Computed values

Mg4Sr in I4/m, no. 87 by vdW-DF-cx => density of states N(E) averaged over approximately EF ± 0.2 eV 0.481 states/eV per atom